Simulation summary

Within HSE06 ΔSCF on r2SCAN+rVV10 geometries, a surface In atom (bonded to 5 O, and to O of the adsorbate; 1.2 Å below the adsorbate-free surface's top heavy atom) beside the adsorbed product of the step O-Sn(OMe)3* + H2O → O-Sn(OH)(OMe)2* + MeOH (earlier: Sn(OMe)4 monomer binds at O-H and loses OMe as MeOH) on OH-terminated amorphous InGaZnO4 (6.9 OH nm⁻²) (areal coverage of 0.86 per square nanometer) (remark: its lab check passed, but had no case like this; one small patch, and a learned potential made the glass; the surface is metastable, as it has a lower form; the product may have lower forms) is found to have a binding energy offset of the indium 3d5/2 photoemission peak from the substrate's own peak of 0.55 eV.

Within PBEsol ΔSCF on r2SCAN+rVV10 geometries, a surface In atom (bonded to 5 O, and to O of the adsorbate; 1.0 Å below the adsorbate-free surface's top heavy atom; one of 3 alike) beside reacted H2O2 (split into HO2 (on In) and H (on O)) on pristine bixbyite-type In2O3(111) (areal coverage of 0.56 per square nanometer) (remark: other products may be lower) is found to have a binding energy offset of the indium 3d5/2 photoemission peak from the substrate's own peak of 0.20 eV.

A surface In atom (bonded to 3 P, and to S of the adsorbate; 0.2 Å below the adsorbate-free surface's top heavy atom) beside the adsorbed product of the step H2S → SH* + H* (H2S dissociates at a bond to H) on clean InP(110) (areal coverage of 0.68 per square nanometer) was studied in r2SCAN ΔSCF on r2SCAN+rVV10 geometries (remark: its lab check passed, but had no case like this; the product may have lower forms), where its binding energy offset of the indium 3d5/2 photoemission peak from the substrate's own peak equals -0.15 eV, its In 3d5/2 CLS in the initial-state approximation, relative to the substrate peak equals -0.41 eV and its final-state contribution to the In 3d5/2 core-level shift relative to the substrate peak equals 0.26 eV.

Within HSE06 ΔSCF on r2SCAN+rVV10 geometries, an In atom (bonded to 2 C, and to F of the surface) of intact adsorbed InMe3 on fluorinated m-HfO2(-111) at a coverage of 18.3 F atoms nm⁻² (areal coverage of 0.76 per square nanometer) (remark: not checked against measurements; the surface is metastable, as it has a lower form; partly dissociated, with a bond stretched by over 18%; at best metastable, as a reacted form is lower; a bond of the surface opens) is found to have an In 3d5/2 chemical shift with respect to In bonded to 3 C in trimethylindium (TMI) vapor of 1.78 eV.